DFT results

| compound | system | method | remark | result |
|---|---|---|---|---|
| gas-phase protolysis Co(acac)2 + HCOOH → Co(HCOO)(acac) + Hacac | Hacac: acetylacetone (enol), acac: acetylacetonate | ωB97X-D3(BJ) | - | Co–O bond distance (reacting bond, first reactant) 1.95 Å; Co–O Mayer bond order in the first reactant (reacting bond) 0.97; Hirshfeld stockholder charge of the first reactant's cobalt atom 0.43 e; R_H–O (reacting bond in reactant 2) 0.97 Å; H-O Mayer BO (reacting bond, reactant 2) 0.95 |
| gas-phase silylation Co(acac)2 + SiH4 → Co(SiH3)(acac) + Hacac | Hacac: acetylacetone (enol), acac: acetylacetonate | ωB97X-D3(BJ) | - | Co–O bond distance (reacting bond, first reactant) 1.95 Å; Co–O Mayer bond order in the first reactant (reacting bond) 0.97; Hirshfeld stockholder charge of the first reactant's cobalt atom 0.43 e; R_H–Si (reacting bond in reactant 2) 1.48 Å; H-Si Mayer BO (reacting bond, reactant 2) 0.96 |
| gaseous CoO⁻ | quintet, anion of: cobalt monoxide | ωB97X-D3(BJ) | a ground state's spin is unsure | r(Co-O) 1.666 Å |
| gaseous Co(OMe)⁺ | quartet, cation of: methoxocobalt | ωB97X-D3(BJ) | - | r(Co-O) 1.704 Å |
| gaseous Co(dmae)2 | dmae: 2-dimethylaminoethoxo | PBE0-D3(BJ) | - | coordination bond length Co-O, central atom to ligand 1.822 Å; coordination bond length Co-N, central atom to ligand 1.972 Å; IAO atomic charge at the Co center 0.93 e; Bader charge of the central Co atom 1.05 e |
| gaseous CoOI⁻ | quartet, anion of: iodooxocobalt | ωB97X-D3(BJ) | - | r(Co-O) 1.660 Å; r(Co-I) 2.520 Å; ∠I–Co–O 180 degrees |
| gas-phase protolysis Co(tmeda)Cl2 + CH3OH → Co(tmeda)(CH3O)Cl + HCl | tmeda: tetramethylethylenediamine | ωB97X-D3(BJ) | - | newly formed Co–O bond distance in product 1 1.84 Å; BO_Mayer(Co–O) of the new bond in product 1 0.79; Hirshfeld charge q(Co) in the first product 0.28 e; new H–Cl bond length in the second product 1.28 Å; MBO of the newly formed H–Cl bond in product 2 0.99 |
| an intermediate of the gas-phase ligand exchange Co(acac)2 + AlH3 → CoH(acac) + AlH2(acac) | quartet, with both the old and the new bonds; acac: acetylacetonate | ωB97X-D3(BJ) | - | cobalt–oxygen distance for the bond that the reaction cleaves 2.01 Å; Mayer bond order of the Co–O bond broken in the reaction 0.55; aluminum–hydrogen distance for the bond that the reaction cleaves 1.69 Å; Mayer bond order of the Al–H bond broken in the reaction 0.59; separation of the cobalt and hydrogen atoms between which the reaction forms a bond 1.75 Å; Mayer bond order for the cobalt–hydrogen bond established in the course of the reaction 0.40 |